Simulation summary

Ti₂InN (R3̄m, no. 166) by DFT (r2SCAN) -> ρλ along the worst axis 18.2 ×10⁻¹⁶ Ω m²
YInTe₂ (R3̄m, no. 166) by r²SCAN+rVV10 -> ΔEf -1.14 eV atom⁻¹
Hf₇Pt₃ (P6₃mc, no. 186) by DFT (r2SCAN) -> electronic density of states at the Fermi level N(EF) 0.90 per eV per atom
ScMg₂Ga₆ (P6/mmm, no. 191) by DFT (r2SCAN) -> dip position in the reflection spectrum 670 nm, reflectivity at the dip wavelength 70 %
Y₃PuS₆ (P2₁/m, no. 11) by DFT (r2SCAN) -> Pu spin moment magnitude (with SOC) 4.60 μB
CoRh2IrO8 (P2/m) by r²SCAN+U -> ρλ along the worst axis 33.4 ×10⁻¹⁶ Ω m², spin polarization of the current -29 %
LaTcSi (P4/nmm, no. 129) by DFT (r2SCAN) -> occupation n_5d per La atom 2.2, normalized first moment of the occupied La 5d projected density of states about EF -2.19 eV, occupation n_4f per La atom 0.2, normalized first moment of the occupied La 4f projected density of states about EF -1.64 eV, occupation n_4d per Tc atom 6.3, normalized first moment of the occupied Tc 4d projected density of states about EF -2.07 eV
MgNi₄O₈ (R3̄m, no. 166) by hybrid DFT (HSE06) -> theoretical Eg (direct) 2.52 eV
MnPaReO6 (P-31c) by r²SCAN+U -> Mn spin moment magnitude (with SOC) 4.22 μB, Re spin moment magnitude (with SOC) 0.74 μB, net spin moment with SOC 3.06 μB per formula unit
Ba₄Sm₂Cu₂O₉ (P4̄n2, no. 118) by hybrid DFT (HSE06) (remark: 4f levels left out) -> theoretical band gap Eg 3.63 eV
K₂LiNp₂S₆ (C2/m, no. 12) by r²SCAN+rVV10 -> DOS effective mass md* of the conduction band 5.7 m_e, effective density of states in the conduction band at room temperature 3.4e+20 per cm³, spacing of the two lowest conduction bands in the spin channel of the CBM 0.10 eV, mh* 3.3 m_e, effective hole mass for density of states calculations 4.7 m_e, Nv at room temperature 2.6e+20 per cm³
KSrUBr6 (P-31c) by r²SCAN+U -> electron mass m* in the basal (ab) plane 12 m_e
C₆H₆AgN₃O₅ (P1̄, no. 2) by r²SCAN+rVV10 -> DOS effective mass md* of the conduction band 3.4 m_e, effective density of states in the conduction band at room temperature 1.6e+20 per cm³, ΔE to next CB 0.04 eV, effective hole mass for density of states calculations 18 m_e, Nv at room temperature 2e+21 per cm³, energy separation between the two highest valence bands 0.33 eV
MnCr₂Ti₃(PO₄)₆ (P1, no. 1) by r²SCAN+U -> DOS effective mass md* of the conduction band 13 m_e, effective density of states in the conduction band at room temperature 1.2e+21 per cm³, spacing of the two lowest conduction bands in the spin channel of the CBM 0.01 eV, mh* 13 m_e, effective hole mass for density of states calculations 9.5 m_e, Nv at room temperature 7.3e+20 per cm³
AuSnTe₄ (P2/m, no. 10) by r²SCAN+rVV10 -> main component Vzz of the EFG tensor at Sn 2.84 ×10²¹ V/m², ηQ(Sn) 0.96
Zr₅Bi (P6̄2m, no. 189) by DFT (r2SCAN) -> imaginary part of the interband dielectric function at 3 eV 17, imaginary part of the interband dielectric function at 5 eV 8.4